Simulation summary

[DFT (r2SCAN)] B (R-3m): magnetic moment = 0.00 μB/atom
[r2SCAN+rVV10] RbNaLiMn₃P₃ (P4mm): magnetic moment = 0.00 μB/atom
[r2SCAN+rVV10] Cr₄SeS₅ (C2) (remark: the magnetic order is undecided): largest atomic moment = 2.73 μB, magnetisation = 0.40 T, lead of parallel spins over the best other order = -19 meV per magnetic atom
[r2SCAN+rVV10] VSnAs₂ (P3): volume = 20.2 Å³/atom
[DFT (r2SCAN)] AuGa3O6 (P2/m): volume = 10.7 Å³/atom
[r2SCAN+U] V₂MoO₅ (C2/m) (remark: the magnetic order is undecided): magnetic moment = 0.00 μB/atom
[r2SCAN+U] CaCu₃O₄ (P2/m): density = 5.53 g/cm³
[r2SCAN+U] VSbF8 (P-1) (remark: the magnetic order is undecided): largest atomic moment = 1.54 μB, magnetisation = 0.16 T, lead of parallel spins over the best other order = 0.0 meV per magnetic atom
[r2SCAN+rVV10] HfSn₃O₅ (P2₁/c): formation energy = -2.23 eV/atom
[r2SCAN+rVV10] RhInSb₂ (P6₃/mmc): magnetic moment = 0.00 μB/atom
[r2SCAN+U] Cu₃FeGaRh₃O₉ (P3m1): gain of the lowest order found, collinear or not, over the try's own = 22.7 meV per magnetic atom, gain of a non-collinear order with the crystal held = 27.7 meV per magnetic atom, angle between the nearest spins that lie on no one line = 120 °, gain of a non-collinear order over the lowest collinear one = 22.7 meV per magnetic atom, gain of a non-coplanar order over the lowest flat or collinear one = 0.0 meV per magnetic atom, magnetisation with spins free to turn = 0.00 T
[r2SCAN+rVV10] Co₃In₃P₄ (P1): theoretical band gap = 0.00 eV